Task: estimate the rSCAN result for Cu2GaSr2 in Immm (remark: doubtful: it includes the strain energy of another functional's geometry).
Answer: formation energy from the elements -0.19 eV atom⁻¹

Task: estimate the PBEsol result for NaNb3O10Sr2 in P4/mmm.
Answer: formation energy from the elements -2.81 eV atom⁻¹

Task: estimate the LDA result for AuBaGeSi2 in I4mm.
Answer: formation energy from the elements -0.48 eV atom⁻¹

Q: What does optB88-vdW give for Hf3N3Ti in R3m (remark: doubtful: it includes the strain energy of another functional's geometry)?
A: The formation energy from the elements is -1.81 eV atom⁻¹.

Q: What does HSE06 give for Al2AsGa3N2P2 in Cm?
A: The formation energy from the elements is -0.50 eV atom⁻¹.

Q: What does r²SCAN+D3(BJ) give for Hf2ZrTiS4Se4 in C2/m?
A: The formation energy from the elements is -1.64 eV atom⁻¹.

Q: What does HSE06 give for TaWMoP3 in R3 (remark: doubtful: it includes the strain energy of another functional's geometry)?
A: The formation energy from the elements is -0.74 eV atom⁻¹.

Q: What does PBEsol give for FePd2RuTi8 in I4/mmm?
A: The formation energy from the elements is -0.43 eV atom⁻¹.

Q: What does r²SCAN give for AsCaPd2Si in I4mm?
A: The formation energy from the elements is -0.86 eV atom⁻¹.

Q: What does r²SCAN give for Cs4AgAuPAs in Cm?
A: The formation energy from the elements is -0.53 eV atom⁻¹.

Task: estimate the r²SCAN result for HKNaP in P3m1.
Answer: formation energy from the elements -0.42 eV atom⁻¹

Q: What does vdW-DF-cx give for CdGa2N8P2Zn3 in P1 (remark: doubtful: it includes the strain energy of another functional's geometry)?
A: The formation energy from the elements is -0.59 eV atom⁻¹.

Task: estimate the r²SCAN result for Al2KNaPo3Te in C2.
Answer: formation energy from the elements -0.72 eV atom⁻¹

Q: What does PBEsol give for TiAuZnAl in Pmmm?
A: The formation energy from the elements is -0.41 eV atom⁻¹.

Task: estimate the r²SCAN+rVV10 result for LaNi4Sr in F-43m.
Answer: formation energy from the elements -0.10 eV atom⁻¹

Task: estimate the HSE06 result for Cr3MoRu2 in R-3m.
Answer: formation energy from the elements 0.67 eV atom⁻¹